DFT results

formula & case & functional & lattice parameter a [Å] \\
\hline
rock salt GaN with Sc on 66.7% of the cation sites & stress-free, one quasi-random Sc32Ga16N48 cell & PBEsol & 4.397 \\